Computed values

We ran r2SCAN+D3(BJ) on a sheet of Bi3SbTe6 (space group Cm) (1 layer) and found that its VBM depth below vacuum is 5.41 eV.
We ran DFT-HSE06 on an ultrathin sheet of Pd2TeSe2S (remark: doubtful: the step to a band edge, which was taken from another method's bands, may not hold here) and found that its VBM depth below vacuum is 5.76 eV.
We ran revTPSS on a sheet of P and found that its VBM depth below vacuum is 6.27 eV.
We ran DFT-PBE on the (110) facet of Cs2Pt3S2Se2 (space group Fmm2, no. 42) (5.6 Å film) and found that its VBM depth below vacuum is 3.32 eV.